Computed values

compound & symmetry & functional & computed difference between the lowest direct and fundamental band gaps (E$_{dir}$ − E$_g$) in DD-RSH-CAM [eV] \\
\hline
CsSnCl$_3$ & R3m & DD-RSH-CAM with spin-orbit coupling & 0.03 \\